Simulation summary

Crystal	System	Theory	Result
gaseous NBr2	name: nitrogen dibromide	ωB97M-V//ωB97X-D3(BJ)	Br 4p character of the excess-electron orbital in the fragmented anion 93 %; N 2p character of the excess-electron orbital in the fragmented anion 4 %; rms radius of the added electron's orbital after fragmentation of the anion 1.7 Å
gaseous CH2FBr	name: bromofluoromethane	ωB97M-V//ωB97X-D3(BJ)	Br 4p character of the excess-electron orbital in the fragmented anion 95 %; rms radius of the added electron's orbital after fragmentation of the anion 1.5 Å